First-principles data

Compound	Space group	System	Method	Remark	Result
Al	Fm-3m	N trapped at a vacancy, vacancies in equilibrium, under 1 bar each of NH3 and H2, if no compound forms	PBEsol on rescaled r²SCAN geometries	not checked against measurements; a site further from the vacancy may bind it more	log10 of the solubility in N atoms per host atom (100 °C) -8.5; log10 of the solubility in N atoms per host atom (400 °C) -3.6
Hf	P6$_{3}$/mmc, #194	N$_\text{i}$ defect, NH$_{3}$/H$_{2}$ atmosphere at 1 bar per gas, in the absence of compound formation	DFT (r2SCAN)	this method missed its lab check on heats of solution; beyond the dilute limit, so only a formal value	log10 of the solubility in N atoms per host atom (100 °C) 50.6; log10 of the solubility in N atoms per host atom (400 °C) 28.6; log10 of the solubility in N atoms per host atom (800 °C) 18.6